gaseous Te(CF3)2 (name: bis(trifluoromethyl)tellurium) was studied in binary-encounter-Bethe (BEB) theory on Hartree-Fock orbitals with an ωB97M-V threshold (remark: this method missed its lab check), where its peak total electron-impact ionization cross section equals 12.0 Å².

gaseous Sb(OEt)2 (name: diethoxoantimony) was studied in binary-encounter-Bethe (BEB) theory on Hartree-Fock orbitals with an ωB97M-V threshold (remark: this method missed its lab check), where its peak total electron-impact ionization cross section equals 17.5 Å².

gaseous Mo(C2H4)(CO)3 (name: tricarbonyl(ethylene)molybdenum) was studied in binary-encounter-Bethe (BEB) theory on G0W0 levels//ωB97X-D3(BJ) (remark: not checked against measurements), where its peak total electron-impact ionization cross section equals 21.6 Å² and its electron energy at the peak of the ionization cross section equals 78 eV.

gaseous Cu(C2H4) (name: (ethylene)copper) was studied in binary-encounter-Bethe (BEB) theory on G0W0 levels//ωB97X-D3(BJ) (remark: not checked against measurements), where its peak total electron-impact ionization cross section equals 10.6 Å² and its electron energy at the peak of the ionization cross section equals 76 eV.

Within binary-encounter-Bethe (BEB) theory on Hartree-Fock orbitals with an ωB97M-V threshold, gaseous BCl2(NMe2) (name: dichloro(dimethylamino)borane) (remark: this method missed its lab check) is found to have a peak total electron-impact ionization cross section of 15.0 Å².

Within binary-encounter-Bethe (BEB) theory on G0W0 levels//ωB97X-D3(BJ), gaseous Ir(NMe2)3 (name: tris(dimethylamido)iridium) (remark: not checked against measurements) is found to have a peak total electron-impact ionization cross section of 36.1 Å² and an electron energy at the peak of the ionization cross section of 70 eV.

gaseous Ti(C5Me5)(OMe)3 (name: trimethoxo(pentamethylcyclopentadienyl)titanium) was studied in binary-encounter-Bethe (BEB) theory on G0W0 levels//ωB97X-D3(BJ) (remark: not checked against measurements), where its peak total electron-impact ionization cross section equals 46.2 Å² and its electron energy at the peak of the ionization cross section equals 76 eV.

gaseous Nb(SH)4 (name: tetrakis(sulfanyl)niobium) was studied in binary-encounter-Bethe (BEB) theory on G0W0 levels//ωB97X-D3(BJ) (remark: not checked against measurements), where its peak total electron-impact ionization cross section equals 22.7 Å² and its electron energy at the peak of the ionization cross section equals 60 eV.

Within binary-encounter-Bethe (BEB) theory on G0W0 levels//ωB97X-D3(BJ), gaseous InMe(NMe2) (name: (dimethylamido)(methyl)indium) (remark: this method missed its lab check) is found to have a peak total electron-impact ionization cross section of 17.2 Å².

Within binary-encounter-Bethe (BEB) theory on Hartree-Fock orbitals with an ωB97M-V threshold, gaseous GeCl3Br (name: bromotrichlorogermane) (remark: this method missed its lab check) is found to have a peak total electron-impact ionization cross section of 15.2 Å².

gaseous c-C4H3F5 (name: 1,1,2,2,3-pentafluorocyclobutane) was studied in binary-encounter-Bethe (BEB) theory on G0W0 levels//ωB97X-D3(BJ) (remark: this method missed its lab check), where its peak total electron-impact ionization cross section equals 13.1 Å².

Within binary-encounter-Bethe (BEB) theory on G0W0 levels//ωB97X-D3(BJ), gaseous Nb(O)H(OiPr)2 (name: hydridodiisopropoxooxoniobium) (remark: not checked against measurements) is found to have a peak total electron-impact ionization cross section of 27.1 Å² and an electron energy at the peak of the ionization cross section of 80 eV.